DFT results

| Compound | Space group | System | Functional | ⟨d$_{NN}$⟩ [Å] | z$_{max}$ − z$_{min}$ of the slab's atomic positions [Å] | Shortest interatomic distance [Å] |
|---|---|---|---|---|---|---|
| Ba$_2$HfO$_4$(001) | I4/mmm, tetragonal | 6.7 Å thick | r2SCAN | 2.309 | 4.155 | 2.078 |